DFT results

r²SCAN+rVV10 gives Ca1 Hg1 P2 Sn2 (space group #164) a volume of 24.8 Å³ per atom.
r2SCAN gives Gd3 H1 K3 N1 O5 (space group #36) a volume of 15.7 Å³ per atom.